DFT results

Task: estimate the DFT (PBEsol) result for Sb(Si) (5-fold site) in tetragonal BaPdSi3 (space group I4mm) (1 in 15).
Answer: substitution energy E_sub -0.06 eV

Q: What does r2SCAN+rVV10 give for Ge(Se) (site 2 of 4) in 4Hc-TaSe2 (space group P63mc) (12.5% Ge)?
A: The mean dopant–neighbour distance over the 3 closest atoms is 2.571 Å and the change in average atomic volume is -3.295 %.

Task: estimate the OFR2 result for Cd(Mo) in Chevrel-phase Mo3Se4 (1 in 12) (remark: doubtful: it includes the strain energy of another functional's geometry).
Answer: substitution energy E_sub 1.69 eV

Q: What does TM give for a tetragonal Rb2CrCl4(100) slab (space group I4/mmm) (9.9 Å film)?
A: The net spin moment is 0.57 μB/atom.

Task: estimate the DFT (r2SCAN) result for La(Sr) in orthorhombic BaSrSnO4 (space group Cmcm) (1 in 6).
Answer: substitution energy E_sub 0.31 eV

Task: estimate the WC result for Ga substituting for Mg in wurtzite MgSe (space group P63mc) (1 in 24) (remark: doubtful: it includes the strain energy of another functional's geometry).
Answer: substitution energy E_sub 2.47 eV

Task: estimate the TM result for monoclinic Ba2PdGa2 (space group C2/m) (remark: doubtful: it includes the strain energy of another functional's geometry).
Answer: ΔHf -0.46 eV/atom

Q: What does HSE06@PBE give for Na4OBr2 (space group I4/mmm)?
A: The calculated Eg is 3.60 eV.

Q: What does DFT (PBEsol) give for a neutral Ca vacancy in Ca2GaBi4 (space group I4/mmm) (28-atom cell)?
A: The electronic DOS in a window of about ±0.4 eV centered on the Fermi energy is 0.470 states/eV per atom.

Task: estimate the r2SCAN+D3(BJ)-ATM result for Cu(Mg) in rhombohedral CaMgTi2O6 (space group R3) (1 in 4).
Answer: total spin moment per cell 1 μB and maximum site-projected spin moment 0.669 μB

Q: What does MACE-MPA-0 (machine-learned potential) give for monoclinic Ni4Au2Sn7 (space group C2/m)?
A: The bulk modulus B is 87 GPa.

Task: estimate the PET-OMAD-S (machine-learned potential) result for a tetragonal V5Mo4Rh(101) slab (space group P4/mmm) (8.9 Å film).
Answer: surface energy 3.12 J m-2